Calculations on (111)-oriented polar orthorhombic Hf₀.₅Zr₀.₅O₂ (space group Pca2_1) between short-circuited (0001)-oriented ruthenium electrodes (6 cation planes thick, ordered alloy, hcp Ru strained to fit the film, abrupt single-domain model, polarization counted from cubic fluorite, with 1/4 O removed for each outermost cation at its top interface, polarized away from the top interface, at the interface that the polarization points toward) with r2SCAN+rVV10 (remark: not checked against measurements) yield a N_contacts/A for O(film)–Ru(electrode) of 6.6 per nm², a minimum distance between O in the film and Ru in the electrode of 2.04 Å, a mean separation of film O and electrode Ru atoms in contact across the interface of 2.09 Å, a N_contacts/A for Zr(film)–Ru(electrode) of 17.7 per nm², a minimum distance between Zr in the film and Ru in the electrode of 2.94 Å and a mean separation of film Zr and electrode Ru atoms in contact across the interface of 3.40 Å.